When a neutral Ta vacancy in TaNi7As2 (space group I4/mmm) (50-atom cell, from the pure elements) is calculated with r²SCAN+rVV10, the defect formation energy is 2.06 eV. When the (10-10) YCuIn surface (space group P-62m) (film thickness 6.4 Å) is calculated with SG4 (remark: doubtful: it includes the strain energy of another functional's geometry), the surface energy is 1.54 J/m². When ScZr$_{4}$ (space group C2/m) is calculated with r²SCAN+SOC, the density of states within about 0.4 eV of the Fermi level is 1.384 states/eV per atom. When a neutral Sn-on-Se antisite (next to 2 Sn and 1 Ti) in Ti2Sn2S5Se3 (space group Cm) (24-atom cell) is calculated with PBEsol, the density of states within about 0.4 eV of the Fermi level is 0.247 states/eV per atom. When the (101) surface of Sr2Sb2Te (space group I4/mmm) (8.3 Å film) is calculated with HSE06, the electron affinity is 2.36 eV. We ran PBEsol on CaMg$_{5}$La$_{2}$ (space group I4/mmm) and found that its theoretical band gap is 0.00 eV. When the (001) surface of ScCu2Si (space group Cmcm) (12.6 Å film) is calculated with r²SCAN+D3(BJ)-ATM (remark: doubtful: it includes the strain energy of another functional's geometry), the surface energy is 2.05 J/m². When a neutral sodium monovacancy in KNaAl$_{2}$Si$_{2}$ (space group P4mm) (48-atom simulation cell, with respect to the elemental phases) is calculated with mBEEF (remark: doubtful: it includes the strain energy of another functional's geometry), the defect formation energy is 0.92 eV. When a neutral tellurium monovacancy (3-fold site) in a sheet of Sb$_{2}$Te$_{5}$ (supercell size: 35 atoms) is calculated with HISS (remark: doubtful), the ionization potential is 5.06 eV. We ran HSE06 on the (11-20) surface of Ti3TaGa2C2 (space group P3m1) (6.1 Å film) (remark: doubtful: it includes the strain energy of another functional's geometry) and found that its surface energy is 2.69 J/m². We ran HISS+SOC on the (110) Cs$_{2}$RbAsF$_{6}$ surface (space group Fm-3m) (film thickness 13.3 Å) and found that its theoretical band gap is 5.66 eV. We ran PBEsol0 on a neutral As-on-P antisite in Ga4PAs2Sb (space group Amm2) (32-atom cell) and found that its theoretical widest gap near the Fermi level is 1.098 eV and its theoretical gap between filled and empty levels is 1.098 eV. When platinum-site iridium (next to 6 Al, 2 Ni and 4 Pt) in Pt$_{3}$NiAl$_{2}$ (space group C2/m) (sublattice concentration 1/18) is calculated with SOGGA, the substitution energy is 0.56 eV. When Rh$_{5}$NiIn$_{6}$ (space group P2/m) is calculated with r2SCAN, the density of states within about 0.4 eV of the Fermi level is 0.408 states/eV per atom. When a thin film exposing the (001) face of Pd$_{2}$AuCu$_{2}$ (t$_{film}$ ≈ 9 Å, surface ∥ parent {110}_tet, Ni replacing the outermost Pd) is calculated with HSE06, the net moment is 0.21 μB per atom. We ran r2SCAN on neutral oxygen at an interstitial site in La$_{3}$Co$_{2}$Sn$_{7}$ (space group P2/m) (supercell size: 24 atoms) and found that its density of states within about 0.4 eV of the Fermi level is 0.561 states/eV per atom. We ran HSEsol on a thin film exposing the (11-20) face of ScCuO$_{2}$ (approximately 10 Å thick, with In on the outermost Sc sites) and found that its electron affinity is 3.06 eV. We ran r2SCAN on Mg substituting for Ca in Ca2LaAl9 (space group R-3m) (1 in 8) and found that its substitution energy is 1.12 eV. We ran HSE06 on a neutral Al vacancy (VAl) (site 2 of 2) in LiHAlPO5 (space group #2) (36-atom cell, from the pure elements) (remark: doubtful: it includes the strain energy of another functional's geometry) and found that its defect formation energy is 14.73 eV. We ran PBEsol on CuTa$_{2}$O$_{6}$ (space group Imm2) (remark: doubtful) and found that its theoretical widest gap near the Fermi level is 1.643 eV. In the lab, CuTa2O6 (phase not stated) shows a band gap of 2.4 eV. We ran HSE12 on the (110) Hf$_{2}$ZrNi surface (space group P4/mmm) (film thickness 6.7 Å) and found that its theoretical band gap is 0.00 eV. When Sc$_{3}$Rh$_{2}$Pt (space group P4/mmm) is calculated with HSE06, the theoretical band gap is 0.00 eV. We ran r²SCAN+SOC on Ba4BiSe2 (space group I41/amd) and found that its density of states within about 0.4 eV of the Fermi level is 0.649 states/eV per atom. We ran HSE12 on the (001) AuSbS$_{2}$ surface (space group P-1) (film thickness 11.9 Å) and found that its theoretical smallest direct gap is 2.447 eV.